First-principles data

Mo$_2$Ge$_3$ (molybdenum germanide) (space group C2/m), (100)-oriented surface, film 11.1 angstroms in thickness
functional: HSE06
remark: doubtful: it includes the strain energy of another functional's geometry
surface energy σ: 1.3 J m⁻²

intermetallic TiV$_2$Ru(110) surface (space group F$\bar{4}$3m), film 8.5 angstroms in thickness
functional: r2SCAN+SOC
surface energy σ: 2.6 J m⁻²

In$_5$N$_2$P$_3$(010) surface (space group Cm), film 3.9 angstroms in thickness
functional: SevenNet-l3i5 (machine-learned potential)
surface energy σ: 0.5 J m⁻²

Al$_2$BPAs$_2$(11$\bar{2}$0) surface (space group P3m1), film 5.6 angstroms in thickness
functional: HSE06
remark: doubtful: it includes the strain energy of another functional's geometry
surface energy σ: 0.4 J m⁻²

CdCo$_2$F$_6$ (cadmium cobalt fluoride) (space group P$\bar{3}$1m), (10$\bar{1}$0)-oriented surface, film 9.0 angstroms in thickness
functional: MACE-MPA-0 (machine-learned potential)
surface energy σ: 0.6 J m⁻²

CoPt5 (space group Cmmm), (100) surface, 7.7 Å film
functional: r²SCAN
surface energy σ: 2.1 J m⁻²

intermetallic TiNb$_2$Mo$_6$(001) surface (space group P$\bar{1}$), film 15.1 angstroms in thickness
functional: LDA
remark: doubtful: it includes the strain energy of another functional's geometry
surface energy σ: 3.4 J m⁻²

Sr$_3$Cu$_2$O$_5$ (strontium copper oxide) (space group Immm), (010)-oriented surface, film 5.9 angstroms in thickness
functional: MACE-MPA-0 (machine-learned potential)
surface energy σ: 1.0 J m⁻²

RbNaZnS$_2$ (rubidium sodium zinc sulfide) (space group C2/c), (001)-oriented surface, film 10.6 angstroms in thickness
functional: r2SCAN+SOC
remark: doubtful: it includes the strain energy of another functional's geometry
surface energy σ: 0.3 J m⁻²

CuSbSe(010) surface (space group Pnma), film 6.1 angstroms in thickness
functional: r2SCAN+D3(BJ)
surface energy σ: 0.5 J m⁻²

intermetallic AgCu$_2$(11$\bar{2}$0) surface (space group P$\bar{3}$m1), film 6.7 angstroms in thickness
functional: rev-vdW-DF2
remark: doubtful: it includes the strain energy of another functional's geometry
surface energy σ: 1.3 J m⁻²

Cd$_2$HgSeTe$_2$(010) surface (space group Cmc2$_1$), film 7.8 angstroms in thickness
functional: HSE06
surface energy σ: 0.2 J m⁻²

KLiO (potassium lithium oxide) (space group Cmce), (001)-oriented surface, film 6.4 angstroms in thickness
functional: r²SCAN
surface energy σ: 0.9 J m⁻²

RhAu8 (space group I4/mmm), (110) surface, 12.1 Å film
functional: vdW-DF3-opt1
remark: doubtful: it includes the strain energy of another functional's geometry
surface energy σ: 1.3 J m⁻²

Ag$_2$GaS$_3$ (silver gallium sulfide) (space group Cc), (010)-oriented surface, film 6.0 angstroms in thickness
functional: PBEsol
surface energy σ: 0.5 J m⁻²

intermetallic Pd$_8$AgZn$_2$(100) surface (space group C2/m), film 19.6 angstroms in thickness
functional: PET-OMAD-S (machine-learned potential)
surface energy σ: 1.8 J m⁻²

BaWN3 (space group C2/m), (010) surface, 5.8 Å film
functional: vdW-DF-cx
remark: doubtful: it includes the strain energy of another functional's geometry
surface energy σ: 1.0 J m⁻²

Fe5CoPt4 (space group Pmmm), (110) surface, 6.5 Å film
functional: HSE06
remark: doubtful: it includes the strain energy of another functional's geometry
surface energy σ: 1.8 J m⁻²

intermetallic LaScAl$_2$(110) surface (space group P4/mmm), film 5.0 angstroms in thickness
functional: r2SCAN+SOC
surface energy σ: 1.0 J m⁻²

intermetallic MgPd$_5$Al$_4$(101) surface (space group P4/mmm), film 8.9 angstroms in thickness
functional: MS-PBEl
remark: doubtful: it includes the strain energy of another functional's geometry
surface energy σ: 1.9 J m⁻²

intermetallic CaGa$_4$(100) surface (space group I4/mmm), film 8.6 angstroms in thickness
functional: PET-MAD-S 1.6 (machine-learned potential)
surface energy σ: 0.8 J m⁻²

CsHg2GaSe4 (space group I222), (001) surface, 4.6 Å film
functional: HSE06
surface energy σ: 0.1 J m⁻²

CaCu2Al2 (space group P4/nmm), (100) surface, 6.2 Å film
functional: PBEsol
surface energy σ: 1.2 J m⁻²

Y$_2$SSe$_2$(010) surface (space group Immm), film 11.2 angstroms in thickness
functional: WC
remark: doubtful: it includes the strain energy of another functional's geometry
surface energy σ: 0.4 J m⁻²